Relaxed structures from a DFT study of Cu on Ga's site next to interstitial Li in GaAs (F-43m)

They can include metastable forms, forms that only their symmetry keeps from distorting, and reference structures, such as a clean host or a free molecule. Many lattices were held, and may come from another functional. Learned potentials proposed many of the starting structures, and made any amorphous part.

A supercell with the defect (32 As, 1 Cu, 31 Ga and 1 Li atoms, charge -1), relaxed in r2SCAN:
65
Lattice="0 0 -11.3358 11.3362 0 0 0 -11.3362 0" pbc="T T T"
Ga 2.857 -8.48 -11.304
Ga 8.481 -2.857 -11.304
Ga 0.017 -0.016 -11.329
As 4.29 -7.033 -9.972
Li 7.002 -7.001 -10.003
As 7.034 -4.29 -9.97
As 1.41 -9.912 -9.921
As 7.071 -9.885 -9.933
As 9.884 -7.073 -9.932
As 1.43 -4.256 -9.924
As 4.255 -1.431 -9.924
As 9.912 -1.41 -9.921
Ga 8.489 -11.316 -8.515
Ga 5.528 -8.533 -8.472
Ga 11.316 -8.489 -8.515
Ga 2.857 -5.701 -8.523
Ga 8.533 -5.528 -8.471
Ga 5.7 -2.858 -8.523
Ga 0.015 -2.824 -8.518
Ga 2.825 -0.015 -8.518
As 9.912 -9.912 -7.092
As 1.409 -7.084 -7.092
As 7.072 -7.073 -7.121
As 4.248 -4.249 -7.099
As 1.419 -1.418 -7.083
As 7.083 -1.41 -7.092
As 4.217 -9.964 -7.04
As 9.964 -4.216 -7.04
Ga 11.33 -11.33 -5.674
Ga 2.825 -8.486 -5.653
Ga 8.489 -8.489 -5.688
Ga 0.017 -5.675 -5.652
Ga 5.659 -5.659 -5.673
Ga 2.839 -2.839 -5.667
Ga 8.486 -2.824 -5.653
Ga 5.675 -0.016 -5.652
As 7.083 -9.912 -4.258
As 9.913 -7.084 -4.26
As 1.419 -9.922 -4.249
As 4.255 -7.079 -4.238
As 1.423 -4.257 -4.245
As 7.08 -4.256 -4.238
As 4.257 -1.423 -4.245
As 9.921 -1.419 -4.249
Ga 0.015 -8.486 -2.844
Ga 5.7 -8.48 -2.811
Ga 8.481 -5.701 -2.812
Ga 2.861 -5.625 -2.807
Ga 5.626 -2.862 -2.807
Ga 0.001 -2.839 -2.829
Ga 2.839 -0.001 -2.829
Ga 8.486 -0.015 -2.843
As 9.964 -9.964 -1.452
As 4.249 -9.905 -1.42
As 1.43 -7.079 -1.413
As 7.034 -7.034 -1.378
As 4.286 -4.286 -1.383
As 9.905 -4.249 -1.42
As 1.423 -1.423 -1.411
As 7.08 -1.431 -1.413
Ga 8.532 -8.534 -0.14
Cu 5.618 -5.616 -0.051
Ga 5.659 -11.333 -0.01
Ga 11.331 -5.659 -0.009
Ga 2.861 -2.862 -0.042

A supercell with the defect (32 As, 1 Cu, 31 Ga and 1 Li atoms, charge -1), relaxed in HSE06:
65
Lattice="0 0 -11.3358 11.3362 0 0 0 -11.3362 0" pbc="T T T"
Ga 2.858 -8.481 -11.303
Ga 8.482 -2.858 -11.303
Ga 0.016 -0.016 -11.329
As 4.287 -7.047 -9.958
Li 6.999 -6.999 -10.005
As 7.047 -4.287 -9.957
As 1.408 -9.911 -9.923
As 7.073 -9.883 -9.931
As 9.882 -7.074 -9.931
As 1.43 -4.256 -9.925
As 4.254 -1.431 -9.925
As 9.912 -1.408 -9.923
Ga 8.49 -11.317 -8.514
Ga 5.53 -8.539 -8.465
Ga 11.317 -8.49 -8.514
Ga 2.858 -5.701 -8.522
Ga 8.539 -5.53 -8.465
Ga 5.701 -2.858 -8.523
Ga 0.015 -2.825 -8.52
Ga 2.825 -0.014 -8.52
As 9.913 -9.913 -7.092
As 1.408 -7.082 -7.093
As 7.073 -7.074 -7.122
As 4.249 -4.249 -7.099
As 1.418 -1.418 -7.085
As 7.082 -1.408 -7.093
As 4.214 -9.967 -7.038
As 9.967 -4.213 -7.038
Ga 11.332 -11.332 -5.673
Ga 2.824 -8.484 -5.654
Ga 8.491 -8.49 -5.687
Ga 0.016 -5.675 -5.652
Ga 5.661 -5.661 -5.672
Ga 2.838 -2.838 -5.669
Ga 8.484 -2.824 -5.654
Ga 5.675 -0.016 -5.652
As 1.417 -9.92 -4.251
As 7.082 -9.911 -4.26
As 9.912 -7.082 -4.26
As 9.919 -1.417 -4.251
As 4.254 -7.08 -4.237
As 1.419 -4.253 -4.249
As 7.079 -4.256 -4.238
As 4.253 -1.419 -4.249
Ga 2.838 -11.335 -2.83
Ga 0.014 -8.485 -2.843
Ga 5.701 -8.482 -2.81
Ga 8.482 -5.701 -2.81
Ga 2.858 -5.623 -2.81
Ga 5.622 -2.86 -2.81
Ga 11.335 -2.838 -2.83
Ga 8.484 -0.014 -2.843
As 9.966 -9.966 -1.454
As 4.249 -9.905 -1.419
As 1.431 -7.079 -1.414
As 7.047 -7.047 -1.382
As 4.278 -4.279 -1.39
As 9.906 -4.249 -1.42
As 1.419 -1.419 -1.415
As 7.079 -1.431 -1.414
Ga 8.539 -8.539 -0.138
Cu 5.619 -5.618 -0.05
Ga 5.661 -11.333 -0.008
Ga 11.332 -5.661 -0.007
Ga 2.858 -2.86 -0.046

A supercell with the defect (32 As, 1 Cu, 31 Ga and 1 Li atoms, charge -1), relaxed in PBEsol:
65
Lattice="0 0 -11.3358 11.3362 0 0 0 -11.3362 0" pbc="T T T"
Ga 2.858 -8.482 -11.302
Ga 8.483 -2.858 -11.302
Ga 0.019 -0.018 -11.33
As 4.294 -7.024 -9.981
Li 7.004 -7.002 -10.001
As 7.025 -4.294 -9.979
As 1.407 -9.91 -9.921
As 7.069 -9.879 -9.935
As 9.878 -7.07 -9.934
As 1.431 -4.257 -9.922
As 4.255 -1.433 -9.923
As 9.91 -1.407 -9.921
Ga 8.488 -11.311 -8.517
Ga 5.523 -8.531 -8.473
Ga 11.311 -8.487 -8.516
Ga 2.858 -5.702 -8.521
Ga 8.533 -5.521 -8.471
Ga 5.702 -2.858 -8.521
Ga 0.014 -2.823 -8.519
Ga 2.824 -0.014 -8.519
As 9.912 -9.912 -7.092
As 1.408 -7.084 -7.095
As 7.07 -7.07 -7.126
As 4.249 -4.249 -7.099
As 1.419 -1.419 -7.083
As 7.084 -1.407 -7.095
As 4.215 -9.966 -7.039
As 9.968 -4.213 -7.037
Ga 11.331 -11.332 -5.673
Ga 2.824 -8.486 -5.655
Ga 8.487 -8.487 -5.693
Ga 0.018 -5.675 -5.65
Ga 5.661 -5.662 -5.671
Ga 2.839 -2.839 -5.667
Ga 8.485 -2.824 -5.654
Ga 5.675 -0.018 -5.65
As 7.083 -9.909 -4.261
As 9.909 -7.083 -4.261
As 1.419 -9.922 -4.25
As 4.255 -7.082 -4.236
As 1.426 -4.258 -4.243
As 7.082 -4.257 -4.237
As 4.258 -1.427 -4.243
As 9.921 -1.419 -4.249
Ga 0.014 -8.486 -2.845
Ga 5.701 -8.482 -2.81
Ga 8.483 -5.702 -2.809
Ga 2.863 -5.628 -2.805
Ga 5.628 -2.865 -2.805
Ga 0.002 -2.839 -2.829
Ga 2.84 -0.002 -2.83
Ga 8.485 -0.014 -2.844
As 9.967 -9.967 -1.455
As 4.249 -9.906 -1.419
As 1.432 -7.082 -1.413
As 7.024 -7.024 -1.374
As 4.292 -4.293 -1.377
As 9.906 -4.249 -1.419
As 1.427 -1.427 -1.411
As 7.082 -1.433 -1.413
Ga 8.532 -8.532 -0.146
Ga 5.661 -11.335 -0.007
Ga 11.333 -5.662 -0.007
Cu 5.621 -5.62 -0.048
Ga 2.863 -2.865 -0.04

A supercell with the defect (32 As, 1 Cu, 31 Ga and 1 Li atoms, charge -1), relaxed in RPBE:
65
Lattice="0 0 -11.3358 11.3362 0 0 0 -11.3362 0" pbc="T T T"
Ga 2.858 -8.483 -11.302
Ga 8.483 -2.858 -11.302
Ga 0.021 -0.021 -11.327
As 4.294 -7.03 -9.974
Li 7.006 -7.005 -9.998
As 7.03 -4.294 -9.974
As 1.407 -9.909 -9.92
As 7.07 -9.874 -9.934
As 9.873 -7.07 -9.934
As 1.431 -4.258 -9.923
As 4.256 -1.432 -9.922
As 9.909 -1.407 -9.92
Ga 8.486 -11.308 -8.519
Ga 5.518 -8.537 -8.468
Ga 11.308 -8.485 -8.519
Ga 2.858 -5.702 -8.521
Ga 8.537 -5.517 -8.467
Ga 5.702 -2.858 -8.521
Ga 0.014 -2.823 -8.521
Ga 2.823 -0.014 -8.52
As 9.912 -9.912 -7.092
As 1.407 -7.085 -7.096
As 7.07 -7.07 -7.131
As 4.249 -4.249 -7.099
As 1.418 -1.418 -7.084
As 7.085 -1.407 -7.096
As 4.212 -9.973 -7.032
As 9.973 -4.211 -7.031
Ga 11.331 -11.331 -5.674
Ga 2.823 -8.484 -5.654
Ga 8.485 -8.485 -5.696
Ga 5.661 -5.663 -5.673
Ga 2.838 -2.838 -5.668
Ga 8.484 -2.823 -5.654
Ga 0.02 -5.678 -5.648
Ga 5.678 -0.02 -5.648
As 1.418 -9.921 -4.25
As 7.085 -9.909 -4.261
As 9.909 -7.085 -4.261
As 9.921 -1.418 -4.25
As 4.256 -7.083 -4.236
As 1.425 -4.256 -4.243
As 7.082 -4.258 -4.237
As 4.256 -1.426 -4.243
Ga 0.014 -8.484 -2.845
Ga 5.702 -8.483 -2.81
Ga 8.483 -5.702 -2.81
Ga 2.861 -5.628 -2.807
Ga 5.628 -2.862 -2.807
Ga 0 -2.838 -2.83
Ga 2.839 0 -2.83
Ga 8.484 -0.014 -2.845
As 9.972 -9.973 -1.456
As 4.249 -9.906 -1.419
As 1.432 -7.083 -1.412
As 7.03 -7.03 -1.375
As 4.286 -4.286 -1.382
As 9.906 -4.249 -1.419
As 1.426 -1.426 -1.413
As 7.083 -1.433 -1.412
Ga 8.536 -8.536 -0.15
Cu 5.617 -5.617 -0.051
Ga 5.662 -11.333 -0.006
Ga 11.332 -5.663 -0.007
Ga 2.861 -2.862 -0.04
